Calculated properties

MgZn3O4 in P3m1, trigonal (-1.2% equibiaxial strain in (11-20)) was studied in PBEsol (remark: without LO-TO splitting), where its top zone-centre optical mode equals 586 cm^-1.